Q: What does SevenNet-l3i5 (machine-learned potential) give for ordered CsSn₀.₅Ge₀.₅I₃ in P4/m (remark: without LO-TO splitting)?
A: The ω_max(Γ) is 126 cm⁻¹.

Task: estimate the SevenNet-l3i5 (machine-learned potential) result for Ge1 Nb1 O8 Si1 Y1 in I-4m2 (remark: without LO-TO splitting).
Answer: ω_max(Γ) 988 cm⁻¹

Q: What does r²SCAN give for Al1 N3 Sc2 in I4/mmm (uniaxial ε_[110] = +3%, ε_⊥ = 0) (remark: without LO-TO splitting)?
A: The ω_max(Γ) is 732 cm⁻¹.

Q: What does r²SCAN give for ordered Mg₀.₅Zn₀.₅Se in P3m1 (remark: without LO-TO splitting)?
A: The ω_max(Γ) is 294 cm⁻¹.